First-principles data

Within HSE06 on r²SCAN geometries, sulfur-doped 4H-SiC (P6_3mc) containing 1.3×10²¹ cm⁻³ of substitutional S_C (2.78% of that sublattice) (neutral dopants in a periodic supercell, hexagonal site with 4 Si neighbours, lattice fixed at the undoped host's r2SCAN values, site symmetry m, without spin-orbit coupling) (remark: not checked against measurements; another form is close in energy, and other methods may prefer it) is found to have a calculated mean energy of the in-gap dopant band (VBM = 0) of 2.23 eV, a calculated lower edge of the in-gap impurity band relative to the VBM of 2.00 eV, a calculated upper limit of the impurity-induced band of gap states above the valence band maximum (VBM) of 2.43 eV, an in-gap impurity band filling of 100 %, a S character of the in-gap impurity band of 3 % and a percentage of the dopant-induced band in the gap residing on the atoms next to sulfur of 25 %.
Within LAK on r²SCAN geometries, In2O3 (Ia-3) with S on 4.17% of the O sites (1.9×10²¹ cm⁻³) (periodic array of neutral dopants, at the undoped r2SCAN lattice, no spin-orbit coupling) (remark: not checked against measurements) is found to have a calculated mean energy of the in-gap dopant band (VBM = 0) of 0.25 eV, a calculated lower edge of the in-gap impurity band relative to the VBM of 0.10 eV, a calculated upper limit of the impurity-induced band of gap states above the valence band maximum (VBM) of 0.42 eV, an in-gap impurity band filling of 100 %, a S character of the in-gap impurity band of 23 % and a percentage of the dopant-induced band in the gap residing on the atoms next to sulfur of 7 %.
Within LAK on r²SCAN geometries, 4H-SiC (P63mc) with S on 6.25% of the C sites (3.0×10²¹ cm⁻³) (periodic array of neutral dopants, site beside 4 Si (hexagonal), at the undoped r2SCAN lattice, site symmetry 3m, no spin-orbit coupling) (remark: not checked against measurements; the structure may be peculiar to so small a cell; another form is close in energy, and other methods may prefer it) is found to have a calculated mean energy of the in-gap dopant band (VBM = 0) of 1.40 eV, a calculated lower edge of the in-gap impurity band relative to the VBM of 0.31 eV, a calculated upper limit of the impurity-induced band of gap states above the valence band maximum (VBM) of 1.96 eV, an in-gap impurity band filling of 100 %, a S character of the in-gap impurity band of 8 % and a percentage of the dopant-induced band in the gap residing on the atoms next to sulfur of 38 %.
rhombohedral (R3m) InGaZnO4 in which 4% of the Zn is replaced by Sb ([Sb] = 4.9×10²⁰ cm⁻³) (layered Ga/Zn ordering, periodically repeated neutral impurities of C_s symmetry, r2SCAN lattice of the pure host crystal, spin-orbit coupling not included) was studied in LAK on r²SCAN geometries (remark: not checked against measurements), where its calculated mean energy of the in-gap dopant band (VBM = 0) equals 1.29 eV, its calculated lower edge of the in-gap impurity band relative to the VBM equals 1.17 eV, its calculated upper limit of the impurity-induced band of gap states above the valence band maximum (VBM) equals 1.33 eV, its in-gap impurity band filling equals 100 %, its Sb character of the in-gap impurity band equals 30 % and its percentage of the dopant-induced band in the gap residing on the atoms next to antimony equals 48 %.
Within DFT (r2SCAN), Si3Ge (space group P-4m2) in which O replaces 2.08% of the Si atoms (7.5×10²⁰ cm⁻³) (ordered (non-random) alloy, ordered array of neutral dopants, site adjacent to 2 Si and 2 Ge atoms, undoped-host r2SCAN cell, site point group C2v, SOC off) (remark: not checked against measurements; the valence band edge is ill-defined) is found to have a calculated mean energy of the in-gap dopant band (VBM = 0) of 0.41 eV, a calculated lower edge of the in-gap impurity band relative to the VBM of 0.21 eV, a calculated upper limit of the impurity-induced band of gap states above the valence band maximum (VBM) of 0.73 eV, an in-gap impurity band filling of 0.0 %, an O character of the in-gap impurity band of 1 % and a percentage of the dopant-induced band in the gap residing on the atoms next to oxygen of 47 %.
Within DFT (r2SCAN), SiGe (F-43m) at a substitutional S doping level of 3.7×10²⁰ cm⁻³ (Si-site dopant fraction x = 1.56%) (chemically ordered alloy, ordered neutral dopants, lattice constants fixed at pristine r2SCAN values, dopant site symmetry -43m, SOC neglected) (remark: not checked against measurements; another form is close in energy, and other methods may prefer it; its carriers are neither clearly free nor bound) is found to have a calculated mean energy of the in-gap dopant band (VBM = 0) of 0.62 eV, a calculated lower edge of the in-gap impurity band relative to the VBM of 0.23 eV, a calculated upper limit of the impurity-induced band of gap states above the valence band maximum (VBM) of 0.75 eV, an in-gap impurity band filling of 95 %, a S character of the in-gap impurity band of 12 % and a percentage of the dopant-induced band in the gap residing on the atoms next to sulfur of 40 %.
Within DFT (r2SCAN), MgZnO2 in space group Pmc2₁ with 3.12% Sb substitution on the Mg sublattice, 6.6×10²⁰ cm⁻³ (ordered-alloy model without spin-orbit coupling, periodic arrangement of neutral dopant atoms, undoped bulk r2SCAN cell dimensions) (remark: not checked against measurements) is found to have a calculated mean energy of the in-gap dopant band (VBM = 0) of 0.70 eV, a calculated lower edge of the in-gap impurity band relative to the VBM of 0.64 eV, a calculated upper limit of the impurity-induced band of gap states above the valence band maximum (VBM) of 0.72 eV, an in-gap impurity band filling of 100 %, a Sb character of the in-gap impurity band of 23 % and a percentage of the dopant-induced band in the gap residing on the atoms next to antimony of 56 %.
Within LAK on r²SCAN geometries, InGaZnO4 in the R3m structure with 25% Pb occupancy of the Zn positions (dopant density 3.1×10²¹ cm⁻³) (layered Ga/Zn ordering, periodically repeated neutral impurities of C_s symmetry, r2SCAN lattice of the pure host crystal, spin-orbit coupling not included) (remark: not checked against measurements; the host is distorted throughout the cell) is found to have a calculated mean energy of the in-gap dopant band (VBM = 0) of 1.60 eV, a calculated lower edge of the in-gap impurity band relative to the VBM of 0.83 eV, a calculated upper limit of the impurity-induced band of gap states above the valence band maximum (VBM) of 1.80 eV, an in-gap impurity band filling of 100 %, a Pb character of the in-gap impurity band of 29 % and a percentage of the dopant-induced band in the gap residing on the atoms next to lead of 54 %.
Within DFT (r2SCAN), ZnO (P63mc) with As on 2.78% of the Zn sites (1.2×10²¹ cm⁻³) (periodic array of neutral dopants, at the undoped r2SCAN lattice, site symmetry m, no spin-orbit coupling) (remark: not checked against measurements; another form is close in energy, and other methods may prefer it) is found to have a calculated mean energy of the in-gap dopant band (VBM = 0) of 0.34 eV, a calculated lower edge of the in-gap impurity band relative to the VBM of 0.11 eV, a calculated upper limit of the impurity-induced band of gap states above the valence band maximum (VBM) of 0.44 eV, an in-gap impurity band filling of 100 %, an As character of the in-gap impurity band of 12 % and a percentage of the dopant-induced band in the gap residing on the atoms next to arsenic of 62 %.
GaSb (F-43m) at 6.25% C occupancy of the Ga site (1.1×10²¹ C atoms per cm³) (neutral dopants in a periodic supercell, lattice constants fixed at the undoped r2SCAN+rVV10 values, without SOC) was studied in DFT (r2SCAN) (remark: not checked against measurements; its carriers are neither clearly free nor bound), where its calculated mean energy of the in-gap dopant band (VBM = 0) equals 0.50 eV, its calculated lower edge of the in-gap impurity band relative to the VBM equals -0.10 eV, its calculated upper limit of the impurity-induced band of gap states above the valence band maximum (VBM) equals 0.69 eV, its in-gap impurity band filling equals 50 %, its C character of the in-gap impurity band equals 13 % and its percentage of the dopant-induced band in the gap residing on the atoms next to carbon equals 38 %.
hexagonal ZnO (P63mc) with Pb substituting for 2.78% of the Zn atoms (1.2×10²¹ cm⁻³) (neutral dopants in a periodic supercell, undoped r2SCAN lattice parameters, without SOC) was studied in LAK on r²SCAN geometries (remark: not checked against measurements), where its calculated mean energy of the in-gap dopant band (VBM = 0) equals 0.56 eV, its calculated lower edge of the in-gap impurity band relative to the VBM equals 0.28 eV, its calculated upper limit of the impurity-induced band of gap states above the valence band maximum (VBM) equals 0.61 eV, its in-gap impurity band filling equals 100 %, its Pb character of the in-gap impurity band equals 22 % and its percentage of the dopant-induced band in the gap residing on the atoms next to lead equals 55 %.